{"formula": "MnNiTe2O8", "sg": "P-3m1, #164", "xc": "rev-vdW-DF2+U+SOC", "magnetization M [Bohr magnetons per atom]": 0.25}
{"formula": "bismuth manganite", "sg": "C2/c, #15", "case": "NSP calculation", "xc": "AM05", "average DOS within approximately ±0.4 eV of the Fermi level [states/eV per atom]": 1.033}
{"formula": "Co5Ga4Al", "sg": "P4/mmm", "xc": "PET-OMat-S (machine-learned potential)", "remark": "without LO-TO splitting", "highest-frequency Γ mode without LO–TO splitting [cm⁻¹]": 347}
{"formula": "Bi6S2Te7", "sg": "C2/m, #12", "case": "(100)-plane biaxial strain: -3%", "xc": "r2SCAN+D3(BJ)", "strain-induced change in total energy [meV atom⁻¹]": 10.88, "average in-plane stress (σxx + σyy)/2 (tensile > 0) [GPa]": -0.919}
{"formula": "beryllium mercury zinc selenide BeHgZn2Se4", "sg": "R3m, #160", "xc": "HSE", "calculated Eg (direct) [eV]": 1.416, "hole effective mass mh* harmonically averaged over directions [mₑ]": 0.362}
{"formula": "C6H7N3O3", "sg": "P21/c, #14", "case": "(001)-plane biaxial strain: +0.8%", "xc": "r²SCAN", "remark": "doubtful", "hole effective mass mh* harmonically averaged over directions [mₑ]": 5.236}
{"formula": "Rb3CoH6", "sg": "Fm-3m", "case": "at 3 GPa", "xc": "r²SCAN", "lattice constant a [angstrom]": 8.239, "density [g/cm3]": 3.818, "average nearest-neighbor distance [angstrom]": 1.928, "average distance from the Co site to its 6 nearest neighbors [angstrom]": 1.540}
{"formula": "barium strontium lead sulfide Ba2SrPbS4", "sg": "P2/m, #10", "xc": "r²SCAN", "density [g/cm3]": 4.821, "average nearest-neighbor distance [angstrom]": 3.079, "lattice constant a [angstrom]": 7.600, "b [angstrom]": 4.399, "unit-cell edge length c [angstrom]": 7.624, "β (conventional cell) [deg]": 109.5}
{"formula": "palladium selenide Pd2Se3", "sg": "Cmcm, #63", "xc": "r2SCAN+rVV10", "calculated Eg (direct) [eV]": 0.402}
{"formula": "Mn-Ga compound Mn5Ga", "sg": "Cmmm, #65", "case": "(001)-plane biaxial strain: -0.5%", "xc": "GGA-PBEsol", "distance from gallium to the furthest atom in its first coordination sphere [angstrom]": 2.937, "out-of-plane strain normal to (001) [%]": 0.398}
{"formula": "TiV5Mo2", "sg": "I4/mmm", "xc": "RPA@r2SCAN", "E_f [eV atom⁻¹]": -0.01}
{"formula": "half-Heusler TiPtGe", "sg": "F-43m", "case": "+2.4% biaxial strain in the (110) plane, other dimensions held", "xc": "TASK", "remark": "doubtful", "electron band mass [mₑ]": 0.58}
{"formula": "MoCo3B2", "sg": "P6/mmm", "xc": "PET-OMat-S (machine-learned potential)", "E_f [eV atom⁻¹]": -0.19}
{"formula": "barium niobium oxide BaNb5O8", "sg": "P4/m, #83", "case": "(001)-plane biaxial strain: +1.5%", "xc": "r2SCAN+SOC", "average DOS within approximately ±0.4 eV of the Fermi level [states/eV per atom]": 0.170}
{"formula": "Co4Pd3", "sg": "R-3m", "xc": "r²SCAN", "V/N [A^3/atom]": 12.8}
{"formula": "thallium lead bromide Tl2PbBr4", "sg": "C2/m, #12", "case": "-3.6% [100] uniaxial strain, lateral dimensions fixed", "xc": "HSE", "calculated band gap [eV]": 2.83}